Simulation summary

[r²SCAN+rVV10] wurtzite Ga₀.₆₇Sc₀.₃₃N(0001) film sandwiched between Al-terminated RuAl(001) electrodes under short-circuit conditions, 8 cation planes thick, ordered alloy with zigzag chains of the rarer cation, CsCl-type RuAl strained to fit the film, abrupt single-domain model, at the interface that the polarization points toward (remark: not checked against measurements): areal density of contacts from the film's Ga to the electrode's Ru = 2.3 per nm², shortest length of contacts from the film's Ga to the electrode's Ru = 2.97 Å, mean length of contacts from the film's Ga to the electrode's Ru = 2.97 Å, areal density of contacts from the film's Sc to the electrode's Al = 11.7 per nm², shortest length of contacts from the film's Sc to the electrode's Al = 2.97 Å, mean length of contacts from the film's Sc to the electrode's Al = 3.21 Å